We ran PBEsol ΔSCF on r2SCAN+rVV10 geometries on an F atom (bonded to Ge of the surface) of reacted XeF2 (split into Xe (with no bond to the surface) and 2 × F (on Ge)) on Ge(100)-2×1 surface saturated with H–Ge–Ge–OH dimers, all oriented the same way within a row (adsorbed at an areal density of 0.78/nm²) (remark: not checked against measurements; other products may be lower) and found that its F 1s core-level shift (CLS) from the line of F bound to Xe in gas-phase XeF₂ is -2.21 eV.

We ran PBEsol ΔSCF on r2SCAN+rVV10 geometries on an F atom (in F5W; bonded to W; one of 5 alike) of the adsorbed product of the step O-H* + WF6 → O-WF5* + HF on AlN(101̄0) with one OH on each surface Al atom and one H on each surface N atom (adsorbed at an areal density of 1.08/nm²) (remark: not checked against measurements; the surface is metastable, as it has a lower form; the product may have lower forms) and found that its F 1s core-level shift (CLS) from the line of F bound to W in gas-phase WF₆ is -2.53 eV.